Calculated properties

With r²SCAN + SOC, we obtain for electron transport in BiGa₂BO₆ [No. 15] a Seebeck coefficient (1e+18 cm⁻³ doping, 300 K) of -659 μV K⁻¹, a Seebeck coefficient (1e+19 cm⁻³ doping, 300 K) of -461 μV K⁻¹, a Seebeck coefficient (1e+20 cm⁻³ doping, 300 K) of -264 μV K⁻¹ and a Seebeck coefficient (1e+21 cm⁻³ doping, 300 K) of -86 μV K⁻¹.
Calculations on MgHgTe₂ (magnesium mercury telluride) [No. 122] (at 300 K) with r²SCAN+rVV10 yield a 50% thermal conductivity accumulation frequency of 15 cm-1 and a 90% thermal conductivity accumulation frequency of 72 cm-1.